First-principles data

* Rb2Sc2F4Br3Cl (I4mm): DFT (PBEsol) ε(0) 7.9
* BaCaSn3O8 (barium calcium tin oxide) (Cm): r2SCAN+rVV10 formation energy -2.35 eV per atom
* ordered Ga0.5Al0.25In0.25As0.75Sb0.25 (Cm), ε_biax = -1% in the (100) plane: HSEsol+SOC volume 24.6 A^3/atom
* Cu4SnTe4 (copper tin telluride) (I-42m): r2SCAN+SOC DOS within ~0.2 eV of EF 0.352 states/eV per atom
* Al3PAs2 (I-4m2), ε_biax = -1% in the (001) plane: SG4 E_strain 1.611 meV per atom, half-trace of the in-plane stress tensor (compression negative) -1.152 GPa
* sodium niobate (NaNbO3) (P4mm): HSE06 hybrid DFT computed Eg 3.11 eV [measured: NaNbO3 (Pbcm): band gap 3.28 eV (approximate)]
* Zr4SiGe (Imma): r2SCAN meta-GGA theoretical density 6.474 g/cm3, average nearest-neighbor distance ⟨dNN⟩ 2.788 Å, lattice parameter along the a axis 5.575 Å, lattice constant b 5.576 Å, c-axis length 15.37 Å, average Si-site bond length (9 nearest neighbors) 2.864 Å
* Tl4CdP4S (R3m), using the CdIn4P4S cell parameters: r2SCAN meta-GGA lowest optical phonon frequency at Γ (imaginary shown as negative) 23.68 cm-1
* Cd-Pt-Al compound Cd3Pt4Al (I4/mmm): optB86b-vdW (remark: doubtful: it includes the strain energy of another functional's geometry) formation energy -0.47 eV per atom
* B2 CuPd, (111) plane strained biaxially by -1.5%, remaining dimensions unchanged: MEAM (force field) (remark: without LO-TO splitting) highest-frequency Γ mode without LO–TO splitting 195 cm-1
* Hf-Pt-Cu compound HfPt2Cu (I4/mmm): DFT (PBEsol) bulk modulus K 223 GPa
* Sc3AsS2Se4 (Cm), uniaxial [010] strain of +2.25%: HSE06+D3(BJ) (remark: without LO-TO splitting) highest-frequency Γ mode without LO–TO splitting 339 cm-1